DFT results

HSE06 gives Au2Ag6Bi (Immm) (at 1.5 GPa) a V/N of 19 Å³/atom.

MACE-MPA-0 (machine-learned potential) gives LaAg₅Se₄ (C2/m) (+1.6% equibiaxial strain in (100)) a V/N of 25 Å³/atom.

PBEsol predicts that Sc₂MnPt₉ (I4/mmm) (remark: not the ground state) has a lattice parameter a of 5.557 Å, a c of 23.55 Å, a D_calc of 17.36 g/cm^3 and an average nearest-neighbor distance ⟨d_NN⟩ of 2.760 Å.

PBEsol gives Nb (Fm-3m) a D_calc of 8.525 g/cm^3, an average nearest-neighbor distance ⟨d_NN⟩ of 2.947 Å, a lattice parameter a of 4.168 Å and a mean distance between the niobium site and the 12 closest atoms of 2.947 Å. When Nb (bc cubic, Im-3m) is measured, the density is 8.57 g/cm³ (293 K).